With GFN1-xTB (tight binding), we obtain for SnSi2 (space group P6/mmm) an energy relative to the Pm phase of 122.1 meV/atom.

With r²SCAN, we obtain for skippenite (Bi2Se2Te) (space group R-3m, No. 166) (remark: doubtful: it includes the strain energy of another functional's geometry) an energy relative to the Pm phase of 12.21 meV/atom.